Q: What does HISS give for a regular Hf-O bond near the interface of HfO2 on GaAs(110) (1.8 Å into the amorphous HfO2 from interface 1, the upper (110) face of GaAs against HfO2, total charge 0, reaction: Hf-O + H2 → Hf-H + H-O) (remark: one path at one site in one model; not checked against measurements)?
A: The ETS − E(site⁰) − E(H2, gas) is 1.67 eV.

Task: estimate the r2SCAN result for a pair made of an Y atom occupying a Hf lattice site and a N atom occupying an O lattice site (Y_Hf–N_O) in HfZrO4 (Pc) (polar orthorhombic phase, Hf and Zr in alternate (001) planes, charge +2, at a 3-fold site of O, C1 symmetry, atom: the defect's N, with 2 O and 2 Zr as neighbours).
Answer: largest eigenvalue of the on-site force-constant matrix (all other atoms held fixed) 33.3 eV/Å², second-largest eigenvalue of the single-atom Hessian (all other atoms frozen) 17.3 eV/Å² and on-site force constant along the softest direction (all other atoms fixed) 15.1 eV/Å²

Q: What does HSE06 give for a pair made of a N atom occupying an O lattice site and a Hf atom occupying an Al lattice site (N_O–Hf_Al) in alpha-Al2O3 (R-3c) (charge +1, spin 1/2, about C1 symmetry, nucleus: O with 4 Al at 1.86 to 1.98 Å, 2.66 Å from the atom with the most spin)?
A: The a_iso(¹⁷O) is -3.54 MHz, the ¹⁷O anisotropic HFCC A_aniso (A∥ = A_iso + 2A_aniso) is -3.59 MHz, the nuclear quadrupole coupling constant of ¹⁷O is 2.50 MHz, the electric field gradient asymmetry parameter is 0.45, the local spin population from Voronoi analysis is 0.018 electrons and the atomic s spin population ρs (PAW sphere) is 0.001 electrons.

Task: estimate the LDA result for perovskite SrTiO3 with 4 Ba for Sr in 8 formula units (one quasi-random cell, (111) film clamped to the lattice of SrRuO3, space group Cc, pseudocubic axes a ≤ b ≤ c, single domain at 0 K and fixed strain) (remark: the same calculation in r2SCAN+rVV10 missed its lab check; functionals disagree over twofold along one direction; for one orientation of the dopants; the cell is polar, so this may be a frozen ferroelectric's response; omits the quantum motion that keeps real SrTiO3 non-polar).
Answer: minimum principal static relative permittivity 318, median eigenvalue of the static permittivity tensor εs 358 and largest principal component of the total (electronic + ionic) static dielectric tensor 405

Q: What does r2SCAN give for Li migration by the vacancy mechanism in Zr (P63/mmc) (on Zr's site, paired with a vacancy of Zr) (remark: not checked against measurements)?
A: The migration energy in the (001) plane is 0.60 eV, the upper limit on the migration energy for diffusion in all three dimensions is 0.79 eV, the E_saddle,max (solute hops) − E_min (solute–vacancy pair) is 0.60 eV and the solute–vacancy binding energy (positive = attractive) is 0.07 eV.

Q: What does r2SCAN give for a pair made of a Ti atom occupying a Mg lattice site and a B atom occupying a Mg lattice site (Ti_Mg–B_Mg) in rock-salt MgO (charge +1, C1 symmetry, atom: the defect's B, with 3 O and 3 Mg as neighbours)?
A: The largest eigenvalue of the on-site force-constant matrix (all other atoms held fixed) is 43.3 eV/Å², the second-largest eigenvalue of the single-atom Hessian (all other atoms frozen) is 40.0 eV/Å² and the on-site force constant along the softest direction (all other atoms fixed) is 16.6 eV/Å².

Task: estimate the HSE06 result for vanadium (V, which isn't a vacancy) on Mg's site in MgZnSe2 (P-4m2) (an ordered alloy) (remark: this method missed its lab check on levels).
Answer: zero-phonon line for hole capture in charge state 0 1.60 eV, Franck–Condon shift for hole capture at charge 0 0.45 eV, average vibrational quantum for hole capture by a center of charge 0 24 meV, Huang–Rhys factor (lower bound) for hole capture in the 0 charge state 18.5, classical barrier for nonradiative hole capture in charge state 0 0.73 eV and peak emission energy Eem for hole capture at charge 0 (if radiative) 1.15 eV

Q: What does HISS give for a Si dangling bond (backed by three O) with added O near the interface of nitrided SiO2 on Si(001) (5.9 Å into the amorphous SiO2 from interface 1) (remark: one site in one model; shallow levels aren't counted; a lower structure may be missing; the passivant also bonds to other atoms)?
A: The charge state stable for all Fermi levels in the Si band gap is -1 e.

Q: What does r2SCAN+rVV10 give for the band of the rock of CH3 bonded to N (mixed with the antisymmetric N-C stretch of CH3 bonded to N; the 3rd highest in wavenumber of 3 such; 2 modes per cell) at the reacting site before the step NMe2* → MeN=CH2* + H* (earlier: NMe2 is adsorbed alone) on bare Ru(0001) (1.0 nm² cell) (remark: such values missed their lab check in r2SCAN+rVV10)?
A: The intensity-weighted average harmonic wavenumber is 1051 1/cm and the harmonic wavenumber ν̃ of the deuterated analogue (D instead of H) is 815 1/cm.

Task: estimate the r2SCAN on r2SCAN+rVV10 geometries result for the reaction Si-O + H2S → Si-SH + H-O of one molecule with one Si-O bond in fluorosilicate glass (SiOF) with 7 atomic percent fluorine (model composition Si36F8O68) (scissile bond of 1.63 Å chosen to give a low-energy product, attacked Si center 4-fold coordinated by O, departing O 2-fold by Si with a bond angle of 128°) (remark: barely checked against measurements; the glass is a bond-switching model; probably about 0.2 eV too low, to judge by coupled cluster on molecules).
Answer: transition state energy ETS (referenced to the free gas and pristine glass) 3.17 eV and barrier to reaction from the molecule's energetically most favourable state beside the bond 2.82 eV

Task: estimate the HISS result for a pair made of F at an interstitial site and a Li atom occupying a Zn lattice site (F_i–Li_Zn) in InGaZnO4 (P2/m) (ordered cation arrangement, net magnetization 1 μB (q = -1), 0 μB (q = -2)) (remark: the pair isn't bound at some charges; such values missed their lab check).
Answer: ΔE_rel at q = -1, initial geometry q = -2 1.36 eV, Huang–Rhys factor on the q = -1 potential energy surface, starting from the q = -2 structure 42, effective phonon frequency ħΩ for charge state -1 in the -1/-2 configuration coordinate diagram 29 meV, ΔE_rel at q = -2, initial geometry q = -1 1.66 eV, Huang–Rhys factor on the q = -2 potential energy surface, starting from the q = -1 structure 47 and effective phonon frequency ħΩ for charge state -2 in the -1/-2 configuration coordinate diagram 33 meV

Task: estimate the PBEsol result for Co at an interstitial site (Co_i) in monoclinic ZrO2 (most stable configuration on the diffusion path) (remark: a rival form or path lies close; the supercell may bias an open shell's anisotropy; not checked against measurements).
Answer: lowest principal elastic dipole moment at charge +2 and EF = Ev (positive sign: defect expands the lattice) 0.3 eV, second-largest principal value of the elastic dipole tensor Pij at q = +2 with the Fermi level at the valence band edge (positive sign for expansion) 6.0 eV and maximum principal elastic dipole, charge +2, EF − E_VBM = 0 (positive for expansion) 9.7 eV

Task: estimate the r2SCAN result for C-doped InN (P63mc, 1.39% of In sites substituted, 4.5×10²⁰ cm⁻³) (periodic array of neutral dopants, at the undoped r2SCAN lattice, a competing form, site symmetry 3m) (remark: not checked against measurements).
Answer: energy relative to the preferred form with site symmetry m 0.34 eV, mean C nearest-neighbour bond length 1.794 Å, shortest distance from C to an atom in its first coordination shell 1.421 Å, longest first-neighbour distance around the carbon atom 2.913 Å and C off-centering distance 0.59 Å

Task: estimate the RPBE//rev-vdW-DF2 result for IrF3 adsorbed on the Ir (100) facet (remark: the same calculation in rev-vdW-DF2 missed its lab check on binding energies).
Answer: ΔG_ads (harmonic approximation, 200 °C, 10 Pa) -1.88 eV, ΔG_ads (harmonic approximation, 300 °C, 10 Pa) -1.60 eV and ΔG_ads (harmonic approximation, 400 °C, 10 Pa) -1.31 eV

Task: estimate the ωB97X-D3(BJ) result for gaseous IrI(CO)4.
Answer: dipole moment 3.29 D

Task: estimate the r2SCAN+rVV10//rev-vdW-DF2 result for the reaction MoH2Cp2* + H* → MoHCp2* + H2* on Si-terminated tetragonal MoSi2(112) precovered with 7.3 H per nm² (1.65 nm² of surface per periodic cell) (remark: the same calculation in rev-vdW-DF2 missed its lab check on clean surfaces' barriers; the surface itself rearranges).
Answer: activation energy Ea (reference: reactants adsorbed separately) 1.22 eV